clean (110) facet of Mo, MoCl5 adsorbed on a full inhibitor layer of benzoic acid (bound by PhCOOH → C7H5O2* + ½ H2; 2.0 per nm²), simulation cell cross-section 1.54 nm² by r2SCAN+rVV10 -> shortest distance from the molecule's Cl to the surface's Mo 2.50 Å, Δz of the precursor's Mo from the undisturbed layer's top heavy atom, positive above it 2.9 Å, Bader charge of the adsorbate -0.76 e